Compound  Symmetry  Method  Energy of mixing from Hf3TiSe8 and Zr3TiSe8 in the R-3m structure [meV/atom]
Hf2Se8TiZr  C2/m, no. 12  HSE06+D3  0.475